- HfNbCS (P-6m2), (11-20) surface, 8.3 Å film: HISS theoretical energy band gap 0.0 eV
- FeLaSi2 (#11): PBEsol+DMFT theoretical energy band gap 0.0 eV
- LaMnO6Sb (#149): PBEsol+DMFT theoretical energy band gap 2.8 eV
- CuLaNiSi2 (#119): HSE06 theoretical energy band gap 0.0 eV
- AsCdISr (#166): HSE12 theoretical energy band gap 1.7 eV
- Ge3NiY2 (#191): PBEsol+SOC theoretical energy band gap 0.0 eV
- (10-10) Hf5MoN6 surface (#189), slab thickness = 4.6 Å: r2SCAN theoretical energy band gap 0.0 eV
- ordered K1.75Li0.25O (#215): PBEsol+D3(BJ) theoretical energy band gap 1.8 eV
- InLaO4Rb2 (#10): HSE06 theoretical energy band gap 3.4 eV
- AgNi2Sn, (100)-cut slab, ~9 Å thick ({0001} of the parent hexagonal lattice), outermost Sn replaced by Sb: HSE06 theoretical energy band gap 0.0 eV
- SrCu2In5 (C2/m), (001) surface, 8.1 Å film: HSE06 theoretical energy band gap 0.0 eV
- BiGa2Hf3Ni4SbZr (#5): HSE06 theoretical energy band gap 0.6 eV